orthorhombic PtGeSe [Pca21] was studied in strained cells' levels (r2SCAN, without spin-orbit coupling), where its deformation potential E_def of the valence band equals 2.0 eV.
Within strained cells' levels (r2SCAN, without spin-orbit coupling), orthorhombic GaAgTeSe [I212121] is found to have a deformation potential E_def of the valence band of 2.5 eV.
monoclinic HgLa2S4 [C2/m] was studied in strained cells' levels (r2SCAN, without spin-orbit coupling), where its deformation potential E_def of the valence band equals 1.1 eV.
Within strained cells' levels (r2SCAN, without spin-orbit coupling), orthorhombic InCdSbTe [Pca21] (temperature: 600, bands: hse06, carriers: holes, doping: 19) is found to have a deformation potential E_def of the valence band of 1.9 eV.
Within strained cells' levels (r2SCAN, without spin-orbit coupling), orthorhombic TiTl2O3 [Pnma] is found to have a deformation potential E_def of the valence band of 1.0 eV.
Within strained cells' levels (r2SCAN, without spin-orbit coupling), orthorhombic ThSr3Se7 [Imm2] is found to have a deformation potential E_def of the valence band of 1.1 eV.
FeSi4P4 [P1] was studied in strained cells' levels (r2SCAN, without spin-orbit coupling), where its deformation potential E_def of the valence band equals 1.5 eV.
tetragonal Sn2CdMgP4 [I-4] was studied in strained cells' levels (r2SCAN, without spin-orbit coupling), where its deformation potential E_def of the valence band equals 1.6 eV.
Within strained cells' levels (r2SCAN, without spin-orbit coupling), hexagonal BaKSb [P-62m] is found to have a deformation potential E_def of the valence band of 2.6 eV.
Within strained cells' levels (r2SCAN, without spin-orbit coupling), kesterite-type ZnAg2GeS4 is found to have a deformation potential E_def of the valence band of 2.7 eV.
Within strained cells' levels (r2SCAN, without spin-orbit coupling), tetragonal GaMg2AgTe4 [I-42m] is found to have a deformation potential E_def of the valence band of 0.8 eV.
chalcopyrite silver aluminum disulfide (temperature: 600, bands: hse06, carriers: holes, doping: 19) was studied in strained cells' levels (r2SCAN, without spin-orbit coupling), where its deformation potential E_def of the valence band equals 1.3 eV.
tetragonal SnGa4Sb2Se [I-42m] was studied in strained cells' levels (r2SCAN, without spin-orbit coupling), where its deformation potential E_def of the valence band equals 1.7 eV.
Within strained cells' levels (r2SCAN, without spin-orbit coupling), rhombohedral CdPb3Se4 [R-3m] is found to have a deformation potential E_def of the valence band of 3.6 eV.
Within strained cells' levels (r2SCAN, without spin-orbit coupling), chalcopyrite zinc silicon arsenide (temperature: 600, bands: hse06, carriers: holes, doping: 19) is found to have a deformation potential E_def of the valence band of 1.7 eV.
Within strained cells' levels (r2SCAN, without spin-orbit coupling), orthorhombic SnAg2Se2S [Cmc21] is found to have a deformation potential E_def of the valence band of 3.0 eV.
Within strained cells' levels (r2SCAN, without spin-orbit coupling), MgZn3Se4 [I-42m] is found to have a deformation potential E_def of the valence band of 1.3 eV.
trigonal BaZnO2 (barium zincate) [P3121] was studied in strained cells' levels (r2SCAN, without spin-orbit coupling), where its deformation potential E_def of the valence band equals 0.8 eV.
Within strained cells' levels (r2SCAN, without spin-orbit coupling), monoclinic Mg2Ge2As3P [C2] (temperature: 600, bands: hse06, carriers: holes, doping: 19) is found to have a deformation potential E_def of the valence band of 1.7 eV.
zinc-blende GaP [F-43m] was studied in strained cells' levels (r2SCAN, without spin-orbit coupling), where its deformation potential E_def of the valence band equals 2.4 eV.
Within strained cells' levels (r2SCAN, without spin-orbit coupling), monoclinic W3Se5S [C2/m] (temperature: 300, bands: hse06, carriers: holes, doping: 19) is found to have a deformation potential E_def of the valence band of 3.9 eV.
BeTe [F-43m] was studied in strained cells' levels (r2SCAN, without spin-orbit coupling), where its deformation potential E_def of the valence band equals 2.1 eV.
monoclinic Ga2Cu2SeS3 [C2] was studied in strained cells' levels (r2SCAN, without spin-orbit coupling), where its deformation potential E_def of the valence band equals 1.7 eV.
Within strained cells' levels (r2SCAN, without spin-orbit coupling), rhombohedral Zn2TeSe [R3m] is found to have a deformation potential E_def of the valence band of 3.3 eV.